Computed values

Q: What does PET-MAD-S 1.6 (machine-learned potential) give for Li2BiNbO6 (lithium bismuth niobium oxide) [R-3, #148] ((0001)-plane biaxial strain: +1%, cell clamped out of plane)?
A: The total energy per atom referenced to zero strain is 1.998 meV/atom and the average of the two in-plane principal stresses (tension taken as positive) is 2.823 GPa.

Q: What does DFT-PBE give for GaAlSb2 [P-4m2] (+3% uniaxial strain along [110], other dimensions held)?
A: The total energy per atom referenced to zero strain is 6.165 meV/atom and the σ (uniaxial, tension positive) is 2.162 GPa.

Q: What does PET-OMat-S (machine-learned potential) give for InGaAlN3 (indium gallium aluminum nitride) [Cm, #8] (-1% isotropic strain within the (001) plane)?
A: The total energy per atom referenced to zero strain is 2.345 meV/atom and the average of the two in-plane principal stresses (tension taken as positive) is -2.988 GPa.

Task: estimate the DFT-PBEsol result for Sn5Se2Te3 [R-3m] (+2.4% uniaxial strain along [0001], other dimensions held).
Answer: total energy per atom referenced to zero strain 3.418 meV/atom and σ (uniaxial, tension positive) 1.555 GPa

Q: What does SevenNet-0 (machine-learned potential) give for ZrTiSi4 (zirconium titanium silicide) [Amm2, #38] (+2.4% isotropic strain within the (001) plane)?
A: The total energy per atom referenced to zero strain is 11.69 meV/atom and the average of the two in-plane principal stresses (tension taken as positive) is 4.832 GPa.

Task: estimate the revPBE result for a sheet of PtSe2 (+4.8% biaxial strain in its plane).
Answer: total energy per atom referenced to zero strain 47.77 meV/atom and mean in-plane stress (σ_xx + σ_yy)/2 (negative in compression) 3.499 N/m

Task: estimate the CHGNet 0.3.0 (machine-learned potential) result for a 2D slab of CrTe2 (chromium telluride) (+4% in-plane uniaxial strain perpendicular to the shortest lattice vector).
Answer: total energy per atom referenced to zero strain 2.368 meV/atom and 2D uniaxial stress σ (positive in tension) 0.479 N/m

Q: What does PET-OMAD-S (machine-learned potential) give for AlGa3O6 [R3] (-1% biaxial strain in the (0001) plane)?
A: The total energy per atom referenced to zero strain is 2.744 meV/atom and the average of the two in-plane principal stresses (tension taken as positive) is -4.740 GPa.